Computed values

With HSE06, we obtain for O interstitial defect in the vicinity of the orthorhombic HfO₂(100)/a-SiO₂ interface (0.1 Å into the orthorhombic HfO2 from interface 1, bonded to 4 Hf at charge +1, bonded to 3 Hf at charge -2) (remark: one site in one model; a metastable level; its depth differs with its charge; this method missed its lab check) an optical (-1 → -2) transition level above the o-HfO₂ VBM of 3.79 eV, a relaxation energy after the vertical transition from charge -1 to -2 of 1.90 eV, an optical (-2 → -1) transition level above the o-HfO₂ VBM of 0.47 eV, a relaxation energy after the vertical transition from charge -2 to -1 of 1.41 eV and a configuration-coordinate difference ΔQ between the -1 and -2 charge states of 3.5 amu^½ Å.
With HSE06, we obtain for interstitial H near the interface of orthorhombic HfO2(100) on amorphous Al2O3 (6.3 Å into the orthorhombic HfO2 from interface 2, bonded to 1 O at charge +1, bonded to 2 Hf at charge -1) (remark: one site in one model; a metastable level; the H stays a proton, with its electrons on the stack's own atoms; this method missed its lab check; includes rebonding) an optical (0 → -1) transition level above the o-HfO₂ VBM of 6.06 eV, a relaxation energy after the vertical transition from charge 0 to -1 of 3.69 eV, an optical (-1 → 0) transition level above the o-HfO₂ VBM of 0.61 eV, a relaxation energy after the vertical transition from charge -1 to 0 of 1.76 eV and a configuration-coordinate difference ΔQ between the 0 and -1 charge states of 8.1 amu^½ Å.